PBEsol gives Co6TiSiGe5 (space group P6mm) a length of lattice vector a of 4.933 Å, a lattice parameter c of 7.633 Å, a ρ of 8.183 g/cm³, an average nearest-neighbor distance ⟨dNN⟩ of 2.412 Å, a d_min(Co–first shell) of 2.375 Å and a longest center-to-vertex distance in the Co coordination polyhedron of 2.564 Å. PBE gives YBi2 (space group Cmce) a length of lattice vector a of 6.490 Å, a unit cell dimension b of 6.372 Å, a lattice parameter c of 17.88 Å, a ρ of 9.109 g/cm³, an average nearest-neighbor distance ⟨dNN⟩ of 3.186 Å and a d_min(Y–first shell) of 3.234 Å. PBE predicts that a sheet of ZrSnSe2S2 has a length of lattice vector a of 3.733 Å, a unit cell dimension b of 6.637 Å, an average nearest-neighbor distance ⟨dNN⟩ of 2.588 Å and an out-of-plane distance between the outermost atoms of 3.102 Å. PBE predicts that a two-dimensional (2D) nanosheet of HfPt2SSe5 has a length of lattice vector a of 3.728 Å, a unit cell dimension b of 18.69 Å, an average nearest-neighbor distance ⟨dNN⟩ of 2.523 Å, an out-of-plane distance between the outermost atoms of 3.200 Å, a d_min(Hf–first shell) of 2.523 Å and a longest center-to-vertex distance in the Hf coordination polyhedron of 2.761 Å. PBE gives PbTiO2S (space group Amm2) (at 4 GPa) a length of lattice vector a of 4.854 Å, a unit cell dimension b of 5.642 Å, a lattice parameter c of 5.693 Å, a ρ of 6.798 g/cm³, an average nearest-neighbor distance ⟨dNN⟩ of 2.119 Å and a d_min(Ti–first shell) of 1.793 Å. PBE+U predicts that Mn2FeTaO6 (space group R3) has a length of lattice vector a of 5.319 Å and a lattice parameter c of 14.09 Å. r2SCAN gives Sc2GaAlO6 (space group Cm) (-3% uniaxial strain along [010]) a length of lattice vector a of 11.88 Å, a unit cell dimension b of 2.964 Å, a lattice parameter c of 6.389 Å, a ρ of 4.357 g/cm³, an average nearest-neighbor distance ⟨dNN⟩ of 1.909 Å and a d_min(Sc–first shell) of 1.958 Å. PBEsol predicts that In5Al3P7As (space group Cm) (-1.5% biaxial strain in the (001) plane) has a length of lattice vector a of 7.998 Å, a unit cell dimension b of 8.010 Å, a lattice parameter c of 12.34 Å, a ρ of 4.204 g/cm³, an average nearest-neighbor distance ⟨dNN⟩ of 2.441 Å and a d_min(In–first shell) of 2.516 Å. PBE gives KYSn2O6 (space group P4/mmm) a length of lattice vector a of 4.059 Å, a lattice parameter c of 8.192 Å, a ρ of 5.678 g/cm³ and an average nearest-neighbor distance ⟨dNN⟩ of 2.194 Å. PBEsol gives In4N3As (space group Pmm2) (under 10 GPa pressure) a length of lattice vector a of 3.557 Å, a unit cell dimension b of 7.361 Å, a lattice parameter c of 5.085 Å, a ρ of 7.186 g/cm³, an average nearest-neighbor distance ⟨dNN⟩ of 2.171 Å and a d_min(In–first shell) of 2.108 Å. PBEsol predicts that YNbO4 (space group P2/c) ((010)-plane biaxial strain: +1%) has a length of lattice vector a of 5.141 Å, a unit cell dimension b of 5.345 Å, a lattice parameter c of 5.333 Å, a ρ of 5.602 g/cm³, an average nearest-neighbor distance ⟨dNN⟩ of 1.974 Å and a d_min(Y–first shell) of 2.321 Å. When unstrained YNbO4 (β-fergusonite, C2/c) is measured, the density is 5.57 g/cm³ (calculated from cell). LDA predicts that TiZrN2 (space group P-6m2) has a length of lattice vector a of 3.027 Å, a lattice parameter c of 5.226 Å, a ρ of 6.690 g/cm³, an average nearest-neighbor distance ⟨dNN⟩ of 2.162 Å, a d_min(Ti–first shell) of 2.140 Å and a longest center-to-vertex distance in the Ti coordination polyhedron of 2.140 Å.